## B2 AlPt (Pm-3m)
r²SCAN results
spin polarization of the current (negative for minority spin): 0.00 %
minimum plasma energy ħω_p over all directions: 8.26 eV
maximum directional plasma frequency ω_p,max: 8.26 eV
ρλ product: 8.1 10⁻¹⁶ Ω m²
ρ × λ (best axis): 8.1 10⁻¹⁶ Ω m²
ρλ figure of merit along the least favorable axis: 8.1 10⁻¹⁶ Ω m²

## AgNa3 (Pmmn)
r²SCAN results
spin polarization of the current (negative for minority spin): 0.00 %
minimum plasma energy ħω_p over all directions: 4.84 eV
maximum directional plasma frequency ω_p,max: 4.91 eV
ρλ product: 17.9 10⁻¹⁶ Ω m²
ρ × λ (best axis): 17.7 10⁻¹⁶ Ω m²
ρλ figure of merit along the least favorable axis: 18.3 10⁻¹⁶ Ω m²

## MgPd3Sn (Cmcm)
r²SCAN results
spin polarization of the current (negative for minority spin): 0.00 %
minimum plasma energy ħω_p over all directions: 4.61 eV
maximum directional plasma frequency ω_p,max: 7.02 eV
ρλ product: 11.8 10⁻¹⁶ Ω m²
ρ × λ (best axis): 8.9 10⁻¹⁶ Ω m²
ρλ figure of merit along the least favorable axis: 21.8 10⁻¹⁶ Ω m²

## BaSrHfNbO6 (F-43m)
r²SCAN results
spin polarization of the current (negative for minority spin): 0.00 %
minimum plasma energy ħω_p over all directions: 2.85 eV
maximum directional plasma frequency ω_p,max: 2.85 eV
ρλ product: 26.6 10⁻¹⁶ Ω m²
ρ × λ (best axis): 26.6 10⁻¹⁶ Ω m²
ρλ figure of merit along the least favorable axis: 26.6 10⁻¹⁶ Ω m²

## delta-AuSn (P63/mmc)
r²SCAN results
spin polarization of the current (negative for minority spin): 0.00 %
minimum plasma energy ħω_p over all directions: 6.72 eV
maximum directional plasma frequency ω_p,max: 7.65 eV
ρλ product: 11.3 10⁻¹⁶ Ω m²
ρ × λ (best axis): 10.5 10⁻¹⁶ Ω m²
ρλ figure of merit along the least favorable axis: 13.4 10⁻¹⁶ Ω m²

## Rh2Sr3 (R-3)
r²SCAN results
spin polarization of the current (negative for minority spin): -5 %
minimum plasma energy ħω_p over all directions: 1.47 eV
maximum directional plasma frequency ω_p,max: 1.60 eV
ρλ product: 48.5 10⁻¹⁶ Ω m²
ρ × λ (best axis): 43.2 10⁻¹⁶ Ω m²
ρλ figure of merit along the least favorable axis: 51.6 10⁻¹⁶ Ω m²

## AlBa2 (C2/m)
r²SCAN results
spin polarization of the current (negative for minority spin): 0.00 %
minimum plasma energy ħω_p over all directions: 1.54 eV
maximum directional plasma frequency ω_p,max: 2.26 eV
ρλ product: 32.0 10⁻¹⁶ Ω m²
ρ × λ (best axis): 21.8 10⁻¹⁶ Ω m²
ρλ figure of merit along the least favorable axis: 44.9 10⁻¹⁶ Ω m²

## Ba3Bi4O12 (Im-3m)
r²SCAN results
spin polarization of the current (negative for minority spin): 0.00 %
minimum plasma energy ħω_p over all directions: 3.16 eV
maximum directional plasma frequency ω_p,max: 3.16 eV
ρλ product: 44.9 10⁻¹⁶ Ω m²
ρ × λ (best axis): 44.9 10⁻¹⁶ Ω m²
ρλ figure of merit along the least favorable axis: 44.9 10⁻¹⁶ Ω m²

## BiInSr (P4/nmm)
r²SCAN+rVV10 results
spin polarization of the current (negative for minority spin): 0.00 %
rms Fermi velocity: 5.55 10⁵ m/s
minimum plasma energy ħω_p over all directions: 2.93 eV
ρλ product: 33.8 10⁻¹⁶ Ω m²
ρ × λ (best axis): 32.1 10⁻¹⁶ Ω m²
ρλ figure of merit along the least favorable axis: 34.7 10⁻¹⁶ Ω m²

## Ta15Rb2O32 (R-3)
r²SCAN results
spin polarization of the current (negative for minority spin): -100 %
minimum plasma energy ħω_p over all directions: 0.05 eV
maximum directional plasma frequency ω_p,max: 0.47 eV
ρλ product: 269.4 10⁻¹⁶ Ω m²
ρ × λ (best axis): 182.5 10⁻¹⁶ Ω m²
rms Fermi velocity: 0.66 10⁵ m/s

## ZnTi2N (Cmcm)
r²SCAN results
spin polarization of the current (negative for minority spin): 0.00 %
minimum plasma energy ħω_p over all directions: 2.42 eV
maximum directional plasma frequency ω_p,max: 3.71 eV
ρλ product: 17.4 10⁻¹⁶ Ω m²
ρ × λ (best axis): 10.9 10⁻¹⁶ Ω m²
ρλ figure of merit along the least favorable axis: 30.7 10⁻¹⁶ Ω m²

## Ir7Y4Si6 (Im-3m)
r²SCAN results
spin polarization of the current (negative for minority spin): 0.00 %
minimum plasma energy ħω_p over all directions: 2.61 eV
maximum directional plasma frequency ω_p,max: 2.61 eV
ρλ product: 26.0 10⁻¹⁶ Ω m²
ρ × λ (best axis): 26.0 10⁻¹⁶ Ω m²
ρλ figure of merit along the least favorable axis: 26.0 10⁻¹⁶ Ω m²

## NbHf3N4 (R-3m)
r²SCAN results
spin polarization of the current (negative for minority spin): 0.00 %
minimum plasma energy ħω_p over all directions: 5.87 eV
maximum directional plasma frequency ω_p,max: 8.22 eV
ρλ product: 8.0 10⁻¹⁶ Ω m²
ρ × λ (best axis): 6.7 10⁻¹⁶ Ω m²
ρλ figure of merit along the least favorable axis: 12.9 10⁻¹⁶ Ω m²

## Sn3Ca5H (I4/mcm)
r²SCAN results
spin polarization of the current (negative for minority spin): -39 %
minimum plasma energy ħω_p over all directions: 1.29 eV
maximum directional plasma frequency ω_p,max: 2.06 eV
ρλ product: 43.4 10⁻¹⁶ Ω m²
ρ × λ (best axis): 27.7 10⁻¹⁶ Ω m²
ρλ figure of merit along the least favorable axis: 60.6 10⁻¹⁶ Ω m²

## AlAu3 (Pmmn)
r²SCAN results
spin polarization of the current (negative for minority spin): 0.00 %
minimum plasma energy ħω_p over all directions: 6.54 eV
maximum directional plasma frequency ω_p,max: 8.55 eV
ρλ product: 10.7 10⁻¹⁶ Ω m²
ρ × λ (best axis): 8.7 10⁻¹⁶ Ω m²
ρλ figure of merit along the least favorable axis: 13.7 10⁻¹⁶ Ω m²

## Y2Si3 (Imm2)
r²SCAN results
spin polarization of the current (negative for minority spin): 0.00 %
minimum plasma energy ħω_p over all directions: 1.88 eV
maximum directional plasma frequency ω_p,max: 2.91 eV
ρλ product: 38.1 10⁻¹⁶ Ω m²
ρ × λ (best axis): 28.3 10⁻¹⁶ Ω m²
ρλ figure of merit along the least favorable axis: 64.3 10⁻¹⁶ Ω m²